{"compound": "CrPdPt₂", "space_group": "P4/mmm", "method": "DFT (PBEsol)", "lowest optical phonon at the zone centre (negative if imaginary) [cm⁻¹]": 117.1}
{"compound": "CaCsI₃", "space_group": "Cmcm", "method": "DFT (PBEsol)", "lowest optical phonon at the zone centre (negative if imaginary) [cm⁻¹]": 30.57, "mean electronic relative permittivity": 3.717, "long-wavelength refractive index (mean over directions)": 1.928}
{"compound": "GeHfPt", "space_group": "P6̄2m", "method": "DFT (PBEsol)", "lowest optical phonon at the zone centre (negative if imaginary) [cm⁻¹]": 20.26}
{"compound": "Mo₅Pt₂Ti", "space_group": "P4̄m2", "method": "DFT (PBEsol)", "lowest optical phonon at the zone centre (negative if imaginary) [cm⁻¹]": 92.40}
{"compound": "Al₆Co₄MoW", "space_group": "I4/mmm", "method": "PET-OMat-S (machine-learned potential)", "lowest optical phonon at the zone centre (negative if imaginary) [cm⁻¹]": 97.31}
{"compound": "BrF₂Na", "space_group": "P6₃/mmc", "system": "at 16 GPa", "method": "DFT (PBEsol)", "lowest optical phonon at the zone centre (negative if imaginary) [cm⁻¹]": -104.7}
{"compound": "Mo₄Nb₂W₃", "space_group": "P3̄m1", "system": "+0.5% equibiaxial strain in (0001)", "method": "r2SCAN meta-GGA", "lowest optical phonon at the zone centre (negative if imaginary) [cm⁻¹]": 119.1}
{"compound": "Cu₂GeHgSe₂Te₂", "space_group": "Fmm2", "system": "+1.6% equibiaxial strain in (010)", "method": "r2SCAN meta-GGA", "lowest optical phonon at the zone centre (negative if imaginary) [cm⁻¹]": 25.47}
{"compound": "AgMgPt₆", "space_group": "Fm3̄m", "method": "DFT (PBEsol)", "lowest optical phonon at the zone centre (negative if imaginary) [cm⁻¹]": 91.75, "electron-phonon coupling constant λ": 0.374, "electrons' mean free path at 300 K [nm]": 8.593}
{"compound": "AsClTe", "space_group": "P6₃mc", "system": "uniaxial strain ∥ [11̄00]: +2.4%, transverse dimensions constant", "method": "PET-MAD-S 1.6+D3(BJ) (machine-learned potential)", "lowest optical phonon at the zone centre (negative if imaginary) [cm⁻¹]": 25.96}
{"compound": "GaGeMn", "space_group": "P4/nmm", "system": "uniaxial [100] strain of -1.6%", "method": "MACE-MPA-0 (machine-learned potential)", "lowest optical phonon at the zone centre (negative if imaginary) [cm⁻¹]": 94.79}
{"compound": "CaIn₂Mg₆", "space_group": "P4/mmm", "method": "PET-OMat-S (machine-learned potential)", "lowest optical phonon at the zone centre (negative if imaginary) [cm⁻¹]": 56.04}
{"compound": "NiAs-type STi", "system": "under +1.5% shear between [112̄0] and [11̄00]", "method": "HSE06 hybrid DFT", "lowest optical phonon at the zone centre (negative if imaginary) [cm⁻¹]": 256.9}
{"compound": "Pb₅Se₄Te", "space_group": "R3m", "system": "keeping the Hg₅Se₄Te lattice", "method": "PET-OMat-S (machine-learned potential)", "lowest optical phonon at the zone centre (negative if imaginary) [cm⁻¹]": -39.52}
{"compound": "HgMg₄O₅", "space_group": "I4/m", "method": "r2SCAN meta-GGA", "lowest optical phonon at the zone centre (negative if imaginary) [cm⁻¹]": 100.5, "mean lattice thermal conductivity at 300 K [W/(m K)]": 3.650, "lattice thermal conductivity across the c axis at 300 K [W/(m K)]": 3.852, "lattice thermal conductivity along the c axis at 300 K [W/(m K)]": 3.245, "mean lattice thermal conductivity at 300 K with a single isotope of each element [W/(m K)]": 3.678}
{"compound": "CoNi₃", "space_group": "I4/mmm", "method": "DFT (PBEsol)", "lowest optical phonon at the zone centre (negative if imaginary) [cm⁻¹]": 217.4}
{"compound": "CaSeSnTe", "space_group": "Pmm2", "method": "DFT (PBEsol)", "lowest optical phonon at the zone centre (negative if imaginary) [cm⁻¹]": 36.91}
{"compound": "Co₄IrTi", "space_group": "F4̄3m", "method": "r2SCAN meta-GGA", "remark": "doubtful", "lowest optical phonon at the zone centre (negative if imaginary) [cm⁻¹]": 115.3}
{"compound": "CaHfNa₂Te₄", "space_group": "P2/m", "method": "HSE06 hybrid DFT", "lowest optical phonon at the zone centre (negative if imaginary) [cm⁻¹]": 47.33}
{"compound": "Mo3PtSe8", "space_group": "R-3", "method": "MACE-MPA-0 (machine-learned potential)", "lowest optical phonon at the zone centre (negative if imaginary) [cm⁻¹]": 43.31}
{"compound": "CuInSc", "space_group": "P6₃/mmc", "method": "HSE06 hybrid DFT", "lowest optical phonon at the zone centre (negative if imaginary) [cm⁻¹]": 38.54}
{"compound": "W2Mo2S7Se", "space_group": "P3m1", "system": "+1.5% biaxial strain in the (0001) plane", "method": "rVV10", "lowest optical phonon at the zone centre (negative if imaginary) [cm⁻¹]": 16.37}
{"compound": "CuGe₂La₂Ni", "space_group": "P6̄m2", "method": "DFT (PBEsol)", "lowest optical phonon at the zone centre (negative if imaginary) [cm⁻¹]": 78.34, "resistivity from phonons at 300 K (in the basal plane) [μΩ cm]": 28.30, "resistivity from phonons at 300 K (along c) [μΩ cm]": 293.0, "electron-phonon coupling constant λ": 0.291, "electrons' mean free path at 300 K [nm]": 6.799}
{"compound": "CaH₆Zr", "space_group": "Fm3̄m", "method": "DFT (PBEsol)", "lowest optical phonon at the zone centre (negative if imaginary) [cm⁻¹]": -591.3, "mean electronic relative permittivity": 3.468, "long-wavelength refractive index (mean over directions)": 1.862, "birefringence (extraordinary less ordinary index)": 0.000}